r2SCAN with semicore states predicts that a Zn atom (bonded to 3 O at 1.88 to 1.94 Å) in a-In–Ga–Zn–O with cation ratio In:Ga:Zn = 3:1:1 (melt-quench model no. 5, without defects) (remark: such values missed their lab check; a learned potential made the glass) has a quadrupole coupling C_Q of ⁶⁷Zn of 50.6 MHz.
r2SCAN+rVV10 predicts that the reaction H2(g) + Cl* → H* + HCl(g) (exchange with a surface group; the molecule's H atom bonds to the surface group's Cl atom, and the rest of the molecule stays on the surface) at a surface In atom on otherwise unpassivated InN(10-10) surface (neighbouring N capped by H, 1.61 nm² simulation cell) has a zero-point correction to the adsorption energy before reaction of 0.10 eV and a zero-point correction to the reaction energy (from the separated reactants to the separated products) of 0.04 eV.
DFT (r2SCAN) predicts that Mn at the symmetric Σ9 (221)[1-10] tilt GB in Rh (fcc) (solute in place of Rh, solute density per area 2.31 nm⁻²) has a shortest Mn-Rh distance of 2.66 Å, a Bader charge of the Mn solute of 0.93 e, an expansion normal to the boundary, relative to the clean one of 0.00 Å and a magnetic moment of the Mn solute of 3.72 μB.
HSE06 ΔSCF on r2SCAN+rVV10 geometries gives a C atom (bonded to H, N and C; one of 2 alike) of intact adsorbed pyridine on ZnO(10-10) (wurtzite), fluorinated, 11.9 F per square nanometre (adsorption density 0.75 nm⁻²) (remark: not checked against measurements; the surface is metastable, as it has a lower form; a bond of the surface opens) a core-level C 1s binding-energy shift (relative to C bonded to H, N and C in gaseous pyridine) of 1.27 eV.
r2SCAN molecular dynamics predicts that the recoil ejection of N from the surface of bare θ-TaN(0001), ending in Ta (single trajectory, N bonded to 6 Ta atoms of the slab and 1.47 Å lower than the highest atom, given 11.13 eV of kinetic energy along the outward normal, 0.89 nm² supercell, T = 0 K) has a rise of the N (at 4.48 fs) of 0.54 Å, a rise of the N (at 9.9 fs) of 1.06 Å, a rise of the N (at 15.7 fs) of 1.51 Å, a rise of the N (at 21.99 fs) of 2.06 Å, a rise of the N (at 26.33 fs) of 2.51 Å and a rise of the N (at 31.66 fs) of 3.05 Å.
LAK on r2SCAN geometries gives an O atom (bonded to 2 In and 2 Zn; 3.40 Å from the defect) at interstitial H (charge +1; as a hydroxyl; nearest metals Zn at 2.6 Å, In at 2.6 Å, In at 2.7 Å, In at 2.7 Å and In at 2.8 Å) in a-In–Ga–Zn–O with cation ratio In:Ga:Zn = 5:1:3 (remark: such values missed their lab check; a learned potential made the glass) a quadrupole coupling C_Q of ¹⁷O of -1.06 MHz.
PBE0-D4//rev-vdW-DF2 predicts that solid Cd(C6H16N2)(hfac)2 (C6H16N2 has SMILES CCN(CC)CCN) (molecular crystal, space group Pbca, 8 formula units per primitive cell, an ordered model of a disordered crystal) (remark: the same calculation in rev-vdW-DF2 missed its lab check on differences between like compounds) has a static sublimation energy (no vibrations) of 136.4 kJ/mol, a sublimation enthalpy at 298 K (estimated as the static energy minus 2RT) of 131.4 kJ/mol and a D4 dispersion part of the static sublimation energy of 123.6 kJ/mol.
hybrid DFT (HSE06) gives strontium incorporated on the aluminum sublattice (SrAl) in wurtzite AlN in P6_3mc, hexagonal (charge +1, spin 1, about Cs symmetry, nucleus: Al with 4 N at 1.85 to 1.94 Å, 1.94 Å from the atom with the most spin, mean of 2 alike) a quadrupole coupling eQVzz/h of ²⁷Al of 9.40 MHz, a field-gradient asymmetry η of 0.56, a net spin on the atom (in its Voronoi cell) of -0.001 electrons, a net s spin on the atom (in its PAW sphere) of -0.002 electrons, a net p spin on the atom (in its PAW sphere) of -0.005 electrons and a net d spin on the atom (in its PAW sphere) of 0.003 electrons.
LAK ΔSCF on r2SCAN geometries predicts that the O atom (of those within 4 Å) whose 1s level changes most at an O vacancy holding two H (charge 0) in amorphous InGaZnO4 (cooled at 3 K/ps) (remark: not checked against measurements; a learned potential made the glass; some sites include a lasting rearrangement of the glass) has a core-level O 1s binding-energy shift (relative to its element's mean in the defect-free film, mean over 8 sites) of -0.16 eV, a core-level O 1s binding-energy shift (relative to its element's mean in the defect-free film, lowest of 8 sites) of -0.68 eV, a core-level O 1s binding-energy shift (relative to its element's mean in the defect-free film, highest of 8 sites) of 0.29 eV and a scatter (1σ) of the core-level O 1s binding-energy shift (over 8 sites) of 0.37 eV.
DFT (r2SCAN) predicts that carbon incorporated on the sulfur sublattice adjacent to phosphorus incorporated on the sulfur sublattice (CS–PS) in 2H-MoS2 (2H polytype, at the measured lattice, charge -1, C3v symmetry, local vibrational mode: the highest of 2, 2-fold degenerate) has a share of the mode's kinetic energy (on the defect's C) of 0.92, a share of the mode's kinetic energy (on a Mo 2.01 Å from the defect's C, the highest in share of 3 such) of 0.03, a share of the mode's kinetic energy (on a Mo 2.01 Å from the defect's C, the 2nd highest in share of 3 such) of 0.03 and a share of the mode's kinetic energy (on a Mo 2.01 Å from the defect's C, the 3rd highest in share of 3 such) of 0.03.
TASK predicts that V_O+2H near the interface of a-HfO2 on a-SiO2 (model 2) (0.3 Å into the a-HfO2 from interface 1) (remark: one site in one model; includes a wider rearrangement of the stack; its depth differs with its charge; the same calculation in HSE06 missed its lab check) has a transition level above valence band of amorphous HfO2 (+2/0) of 2.75 eV.
DFT (PBEsol) predicts that polar orthorhombic (Pca21) ZrO2 with Lu on 6.25% of the cation sites and compensating vacancies on 1.56% of the O sites ((001) film at +2% biaxial strain, one quasi-random Zr30Lu2O63 cell, uniform polarization reversal with the polar and spacer layers swapping roles) (remark: not checked against measurements) has an energy of the reversed state relative to the start, with the dopants left in place of 8.0 meV per formula unit and a spontaneous polarization (half the charge switched along c) of 42.2 μC/cm².
r2SCAN molecular dynamics predicts that the recoil ejection of Br from the surface of HBr/Ge(100) at a coverage of 0.8 HBr per nm² (starting from the clean p(2×2) buckled-dimer surface) (topmost Br, bonded to 1 surface Ge atom, initial velocity along the outward normal, 1.28 nm² supercell, T = 0 K) (remark: this method missed its lab check on differences between elements' cohesive energies; from the kinematics of one elastic head-on hit from behind, so not a sputtering threshold) has a minimum He ion energy to give the threshold recoil of 20.7 eV, a minimum Ne ion energy to give the threshold recoil of 5.84 eV, a minimum Ar ion energy to give the threshold recoil of 4.23 eV, a minimum Kr ion energy to give the threshold recoil of 3.76 eV, a minimum Xe ion energy to give the threshold recoil of 4.00 eV and a minimum electron energy to give the threshold recoil of 122 keV.
hybrid DFT (HSE06) predicts that carbon incorporated on the boron sublattice adjacent to carbon incorporated on the boron sublattice (CB–CB) in h-BN in P6_3/mmc, hexagonal (at the measured lattice, charge +1, spin 1/2, about C2v symmetry, nucleus: N with 1 C at 1.39 Å and 2 B at 1.46 to 1.47 Å, 1.39 Å from the atom with the most spin, mean of 2 alike) has an isotropic ¹⁴N hyperfine coupling a of -0.98 MHz, an axial ¹⁴N hyperfine coupling b (A∥ = a + 2b) of 3.36 MHz, a quadrupole coupling eQVzz/h of ¹⁴N of 2.52 MHz, a field-gradient asymmetry η of 0.33, a net spin on the atom (in its Voronoi cell) of 0.056 electrons and a net p spin on the atom (in its PAW sphere) of 0.030 electrons.
DD-PBE0 on HSE06 geometries gives calcium incorporated on the gallium sublattice adjacent to a gallium-site vacancy (CaGa–VGa) in monoclinic Ga2O3 (charge -1, spin 1/2, on the Ga site with 4 O at a mean 1.84 Å and the Ga site with 6 O at a mean 2.00 Å, about C1 symmetry, nucleus: Ga with 4 O at 1.80 to 1.97 Å, 2.71 Å from the atom with the most spin) a quadrupole coupling eQVzz/h of ⁶⁹Ga of 47.4 MHz and a net spin on the atom (in its Voronoi cell) of -0.003 electrons.
DFT (PBEsol) gives Cr-segregated Ru(0001)/α-quartz SiO2(0001) coincidence interface, O-terminated (Γ = 1/0.82 atoms/nm², 13:4 interface supercell, twisted by 13.9°, SiO2 lattice strained -0.9% and -0.9%) (remark: not checked against measurements; an idealized interface, with no sites tried inside the SiO2) a segregation energy from a substitutional site in bulk Ru (negative if bound) (most stable site) of -0.90 eV.